Computed values

* Al6GaIn17O36 (space group P1): DFT-r2SCAN density 6.52 g/cm³, energy above competing phases 33 meV/atom, cohesive energy 4.97 eV/atom